Computed values

Within PET-OMAD-S (machine-learned potential), CuRuZr4 [No. 65] (ε_biax = +1% in the (100) plane, all other strains zero) (remark: without LO-TO splitting) is found to have a highest optical phonon frequency at Γ of 213 cm-1.
Within GGA-PBEsol, HgSrBaSb2 [No. 36] (remark: without LO-TO splitting) is found to have a highest optical phonon frequency at Γ of 151 cm-1.
Ga3PAs2 [No. 119] ((001)-plane biaxial strain: -1.2%) was studied in r2SCAN meta-GGA (remark: without LO-TO splitting), where its highest optical phonon frequency at Γ equals 362 cm-1.
Mn2La2O3Se2 [No. 139] was studied in PET-OMat-S (machine-learned potential) (remark: without LO-TO splitting), where its highest optical phonon frequency at Γ equals 464 cm-1.
Within r2SCAN meta-GGA, Hg3SnSeTe3 [P4/mmm] (on the lattice of Pb3SnSeTe3) (remark: without LO-TO splitting) is found to have a highest optical phonon frequency at Γ of 114 cm-1.
MnAl2 [P6/mmm] was studied in r2SCAN meta-GGA (remark: not the ground state; without LO-TO splitting), where its highest optical phonon frequency at Γ equals 403 cm-1.
CuRuMo4W2 [No. 47] was studied in GGA-PBEsol (remark: without LO-TO splitting), where its highest optical phonon frequency at Γ equals 276 cm-1.
La3SbBiAs [No. 15] (0.5 GPa) was studied in r2SCAN meta-GGA (remark: without LO-TO splitting), where its highest optical phonon frequency at Γ equals 151 cm-1.